At the the study of a magnetic slab (r²SCAN) level, Heusler Co2MnSi (space group Fm-3m) shows an increase in the most magnetic element's local moment at the surface of 0.53 Bohr magnetons.
At the the study of a magnetic slab (r²SCAN) level, VFeCoSi (space group F-43m) shows an increase in the most magnetic element's local moment at the surface of -0.42 Bohr magnetons.
At the the study of a magnetic slab (r²SCAN) level, quaternary Heusler CoFeMnGe shows an increase in the most magnetic element's local moment at the surface of 0.52 Bohr magnetons.